Calculated properties

At the PW91 level, WTi2VO8 [Pmmm] (-1% uniaxial strain along [100]) shows an average volume per atom of 11 A^3/atom.